Simulation summary

Q: What does r2SCAN+rVV10 give for monoclinic Y3BiSe6 (P2_1/m)?
A: The valence-band separation Ev1 − Ev2 is 0.07 eV.